DFT results

Compound  Space group  Case  lab value  Functional  Calculated E_g [eV]
tetragonal Co2NiGa3  No. 123  -  -  HISS  0.00
(010) orthorhombic CsCNSe surface  No. 62  6.3 Å thick film  -  HSE12  4.97
TiW2NbO8  Cmm2  -  -  BEEF-vdW  0.00
Ca3RhCu  Pmmn  (001) surface, 12.9 Å film  -  HISS  0.00
tetragonal HfMn4As2  No. 136  -  -  PBEsol  0.00
MoAs2  C2/m  (010) surface, 8.2 Å film  bulk MoAs2 (C2/m): band gap 0 eV (a metal, no gap)  LDA  0.00
(010) orthorhombic Cd4HgS5 surface  No. 44  10.3 Å thick film  -  HSE06  2.13
K2MgGeSe4  -  (100) film, about 12 Å thick (on the ordered crystal's own axes), with Te for the outermost Se  -  HSEsol  2.50